We ran r2SCAN+D3(BJ)-ATM on Mg₆Pd₅Sn(010) (No. 71) (t_film = 10.0 Å) and found that its workfunction is 3.33 eV.
We ran PBEsol on Zr₂RuGe₂(100) (No. 127) (t_film = 9.7 Å) and found that its workfunction is 3.98 eV.
We ran r2SCAN on Fe₆Co(0001) (No. 166) (t_film = 17.0 Å) and found that its workfunction is 3.88 eV.
When Y₃PTe₂(101̄0) (No. 164) (t_film = 3.6 Å) is calculated with AM05, the workfunction is 3.75 eV.
We ran PBEsol on fergusonite CeNbO₄(010) (t_film = 16.8 Å) and found that its workfunction is 3.91 eV.
We ran HSE06 on Ta₂Nb₅(0001) (No. 166) (t_film = 19.9 Å) and found that its workfunction is 3.92 eV.
We ran r2SCAN on Mg₂NiCu(110) (No. 225) (t_film = 8.7 Å) and found that its workfunction is 3.89 eV.
When LaPtGe₃(100) (No. 10) (t_film = 4.2 Å) is calculated with rev-vdW-DF2, the workfunction is 3.57 eV.
We ran r2SCAN on ScHfGe₄(110) (No. 38) (t_film = 8.0 Å) and found that its workfunction is 4.23 eV.
When Ti₃Nb₂Al₂(101̄1) (No. 166) (t_film = 7.6 Å) is calculated with r2SCAN, the workfunction is 3.59 eV.
When MoPt₂(110) (No. 71) (t_film = 6.8 Å) is calculated with PBEsol, the workfunction is 5.22 eV.
We ran HSE06 on In₃Te(001) (No. 62) (t_film = 9.7 Å) and found that its workfunction is 3.89 eV.
We ran PBEsol on the (100) surface of SrRh2Ga2 (I4/mmm) (4.3 Å film) and found that its workfunction is 3.87 eV.
We ran vdW-DF2 on the (001) surface of Nb4SbSe8 (F-43m) (15.8 Å film) and found that its workfunction is 5.07 eV.
When YSc₄Pd₅(110) (No. 123) (t_film = 9.4 Å) is calculated with BEEF-vdW, the workfunction is 3.57 eV.
When Ti₃Sn(100) (No. 139) (t_film = 4.0 Å) is calculated with optPBE-vdW, the workfunction is 4.01 eV.